First-principles data

[B3LYP-D4/C-PCM with 12 explicit outer waters] [Cu(CN)(H2O)3] species in an aqueous medium, roughly tetrahedral, singlet, ligand bound by 1 C; ligand, in any protonation state: cyanide: average distance from copper to the carbon donor atoms of the ligand = 1.881 Å, mean bond length ⟨Cu–O_w⟩ = 2.198 Å, hydrogen-bond number N_HB (donor: solute, acceptor: outer waters) = 6, number of hydrogen bonds donated to the solute by outer-shell water molecules = 5